Computed values

Q: What does DFT (r2SCAN) give for a TiO2(111) slab (space group P4_2/mnm, no. 136) (rutile-type structure, 15.3 Å slab, relaxed in the 1×1 cell, a corrugated cut whose sides interlock by 0.24 Å, with O outermost on both sides, on one of the slab's two faces, for the Ti atom 1.03 Å below the outermost atom) (remark: may depend on the slab's thickness; the clean faces are a reconstruction, which may need heat to form)?
A: The outward displacement from the bulk site is -0.68 Å, the lateral displacement from the bulk site is 1.79 Å, the Bader charge is 2.32 e and the shortest Ti-O distance is 1.812 Å.

Q: What does PBEsol ΔSCF on r²SCAN+rVV10 geometries give for a Cl atom (bonded to Al, and to Zn of the surface; Cl-Al 2.38 Å, Cl-surface Zn 2.30 Å) of intact adsorbed AlCl3 on hydroxylated wz-ZnO(0001) (5.6 μ-OH nm⁻²) (coverage 0.92 per nm²) (remark: its lab check passed, but had no case like this; the slab has an unscreened polarization field; partly dissociated, with a bond stretched by over 18%; the slab's own field lowers the top's lines by roughly 0.2 eV against the substrate's; at best metastable, as a reacted form is lower; a bond of the surface opens)?
A: The core-level Cl 2p3/2 binding energy (from the vacuum level of the adsorbate-free surface, calibrated to one measured line) is 202.13 eV.

Task: estimate the DFT-PBEsol result for the band of the symmetric Si-Cl stretch of Cl bonded to Si (mixed with the Si-Si stretch of Si bonded to three Cl and Si; the highest in wavenumber of 3 such; one mode per cell) at the reacting site after the step O-H* + Si2Cl6 → O-Si(SiCl3)Cl2* + HCl (SiCl3 = trichlorosilyl) on amorphous InGaZnO4 with 6.9 OH per nm² (1.2 nm² cell) (remark: not checked against measurements; one small patch, and a learned potential made the glass; the product may have lower forms).
Answer: infrared intensity (per cell, field normal to the surface) 1.0 km/mol

Q: What does DD-RSH-CAM give for the Pd_Al defect in In3AlAs4 (space group P-43m, no. 215) (an ordered alloy) (remark: a charge may not be stable)?
A: The lowest stable charge is -2 e.